compound, space group, case, functional, remark, result
trigonal GaInScN3, No. 156, under uniaxial strain of +1.5% in the [0001] direction, BLYP, -, calculated E_g^dir 1.587 eV
SrLi2SiSSe3, Cm, -, MACE-MPA-0 (machine-learned potential), -, volume per atom 23.0 Å3/atom
rhombohedral ordered Mg0.4Cd0.6Se0.6Te0.4, No. 160, -, DFT-PBEsol, -, formation enthalpy -0.70 eV atom⁻¹
monoclinic CrCoCu2O4, No. 12, (001) in-plane biaxial strain of -2.4%, DFT-HSE06, -, maximum site-projected spin moment 2.794 μB
cubic GaGd3C, No. 221, -, HSE03, -, volume per atom 24.0 Å3/atom
monoclinic BiMg2K3O6, No. 12, -, TM, doubtful: it includes the strain energy of another functional's geometry, formation enthalpy -1.87 eV atom⁻¹
cubic AuNiTe, No. 216, -, vdW-DF3-opt1, without LO-TO splitting, highest-frequency Γ mode without LO–TO splitting 179 1/cm
MgCd2Zn5O8, P3m1, -, SCAN0, -, calculated E_g^dir 2.694 eV